With a study of an altermagnet's splitting in HSE06 (with r2SCAN+U's k-mesh correction), we obtain for MgVMoO4 in C2221, no. 20 (remark: from a coarse k-mesh) a HSE06-calculated average altermagnetic (AM) splitting of opposite-spin bands of 0.027 eV.

Calculations on Ca2LaRuO6 in P21, no. 4 with a study of an altermagnet's splitting in HSE06 (with r2SCAN's k-mesh correction) (remark: from a coarse k-mesh) yield a HSE06-calculated average altermagnetic (AM) splitting of opposite-spin bands of 0.022 eV.

With a study of an altermagnet's splitting in HSE06 (with r2SCAN+U's k-mesh correction), we obtain for Fe2(PO4)Cl in Fddd a HSE06-calculated average altermagnetic (AM) splitting of opposite-spin bands of 0.229 eV.

With a study of an altermagnet's splitting in HSE06 (with r2SCAN+U's k-mesh correction), we obtain for LiNi2F5 in I41/amd, no. 141 a HSE06-calculated average altermagnetic (AM) splitting of opposite-spin bands of 0.076 eV.

With a test of r2SCAN+U's magnetic order (no splitting calculated), we obtain for Li2FeF5 in C2/c, no. 15 a HSE06-calculated average altermagnetic (AM) splitting of opposite-spin bands of 0.000 eV.

With a test of r2SCAN's magnetic order (no splitting calculated), we obtain for PbCuF4 in I4/mcm, no. 140 a HSE06-calculated average altermagnetic (AM) splitting of opposite-spin bands of 0.000 eV.

Calculations on perovskite MnVO3 in Pnma, no. 62 with a study of an altermagnet's splitting in HSE06 (with r2SCAN+U's k-mesh correction) yield a HSE06-calculated average altermagnetic (AM) splitting of opposite-spin bands of 0.012 eV.

Calculations on ZnCr2F6 in P21/c with a test of r2SCAN's magnetic order (no splitting calculated) yield a HSE06-calculated average altermagnetic (AM) splitting of opposite-spin bands of 0.000 eV.